Calculated properties

r2SCAN meta-GGA gives W3C2 [Amm2] an E_form of -0.07 eV atom⁻¹.
r2SCAN+rVV10 predicts that ZrRh2S5 [C2/c] has an E_form of -0.93 eV atom⁻¹.
GGA-PBEsol gives In3B4 [C2/m] an E_form of 0.07 eV atom⁻¹.
r2SCAN meta-GGA predicts that In2GdO4 [C2/m] has an E_form of -2.31 eV atom⁻¹.
r2SCAN+rVV10 predicts that zinc-blende NiC has an E_form of 0.92 eV atom⁻¹.
r2SCAN meta-GGA predicts that Hf2Ti3Co8Sn3 [Pm-3m] has an E_form of -0.36 eV atom⁻¹.
r2SCAN+U predicts that Ti2Zn2O5 [P2_1/m] has an E_form of -2.43 eV atom⁻¹.
r2SCAN+rVV10 gives FeNiCuKrS4 [P2_1/m] an E_form of -0.33 eV atom⁻¹.
r2SCAN meta-GGA gives Ti2MnNiN4 [P4/mmm] an E_form of -1.07 eV atom⁻¹.
r2SCAN meta-GGA gives BeZn4O5 [R-3m] an E_form of -1.65 eV atom⁻¹.
r2SCAN+rVV10 gives Rh2SbTe6 [Pnnm] an E_form of -0.31 eV atom⁻¹.
GGA-PBEsol gives ZnTi3C2 MAX phase an E_form of -0.72 eV atom⁻¹.
r2SCAN+rVV10 predicts that Bi6MnMg10Te2 [P3m1] has an E_form of -0.40 eV atom⁻¹.
r2SCAN meta-GGA predicts that Al4LaSi3 [P-3m1] has an E_form of -0.20 eV atom⁻¹.
r2SCAN+rVV10 predicts that Sn3MgAs2Br2 [P-3m1] has an E_form of -0.66 eV atom⁻¹.
r2SCAN meta-GGA gives TiLi6Si [Pmmn] an E_form of -0.18 eV atom⁻¹.
GGA-PBEsol gives Al12V3Ta [P4_2/mnm] an E_form of -0.29 eV atom⁻¹.
r2SCAN meta-GGA predicts that CoGe2S4 [C2] has an E_form of -0.29 eV atom⁻¹.
r2SCAN meta-GGA gives Ga3Sr2Si4 [P2_1/m] an E_form of -0.33 eV atom⁻¹.
r2SCAN meta-GGA gives CTeO5 [P2_1/c] an E_form of -1.07 eV atom⁻¹.
r2SCAN meta-GGA gives RuCaO5 [Cc] an E_form of -1.34 eV atom⁻¹.
r2SCAN meta-GGA predicts that AlSi3 [R3m] has an E_form of 0.22 eV atom⁻¹.
r2SCAN meta-GGA predicts that W3Al2N6 [Cmcm] has an E_form of -0.87 eV atom⁻¹.
r2SCAN+rVV10 predicts that AlNiAsSe [Pca2_1] has an E_form of -0.34 eV atom⁻¹.
r2SCAN meta-GGA gives Ga4Y [Pnma] (spin-unpolarized) an E_form of -0.44 eV atom⁻¹.
r2SCAN meta-GGA gives RhNi3MnMg3 [R-3m] an E_form of -0.23 eV atom⁻¹.
r2SCAN meta-GGA predicts that Li2GeS3 [Cmc2_1] has an E_form of -1.03 eV atom⁻¹.
r2SCAN meta-GGA predicts that Zr3AlN5 [P2_1/m] has an E_form of -1.72 eV atom⁻¹.
rev-vdW-DF2 predicts that Cu5La12Si3BSe12S16 [P1] has an E_form of -1.56 eV atom⁻¹.
r2SCAN meta-GGA predicts that Al3Mn3Li2B16 [P6/mmm] has an E_form of -0.21 eV atom⁻¹.
r2SCAN+rVV10 gives NiTa2O4Se2 [C2/c] an E_form of -2.11 eV atom⁻¹.
r2SCAN meta-GGA predicts that FeTe [P2/c] has an E_form of -0.10 eV atom⁻¹.